Compound  Symmetry  Method  Log moment slope with log volume  Hydrostatic bulk modulus [GPa]
YMn3Ni2  Cmmm  DFT (r2SCAN)  0.73  95.5
Mo3Fe8Ir  P3m1  DFT (r2SCAN)  1.16  195
Mn3Al2Si3  P-1  DFT (r2SCAN)  2.89  130
Ba8RhAu4  R-3m  DFT (r2SCAN)  -2.24  17.5
MnAsTe4  P2/m  r2SCAN+rVV10  0.54  29.8
Ba2Sr3Mg4  P-3m1  DFT (r2SCAN)  -0.56  16.4
Mn2FeMoO6  P1  r2SCAN+U  0.16  157
Ag2InF6  P21/c  DFT (r2SCAN)  -0.06  22.8
ZrTi4N2  R-3m  DFT (r2SCAN)  1.93  151
TaMnNi  Imma  DFT (r2SCAN)  1.68  184
Y6C3Te  P21/m  DFT (r2SCAN)  0.98  75.2
NiCo5S8  F-43m  DFT (r2SCAN)  3.12  107
Hf3Co2Pd  P4/mmm  DFT (r2SCAN)  1.59  152
NiV2S4  C2/m  DFT (r2SCAN)  0.82  80.9
Fe4Si  I4/m  DFT (r2SCAN)  0.68  177
monoclinic lanthanum nickel manganese oxide  -  r2SCAN+U  0.22  167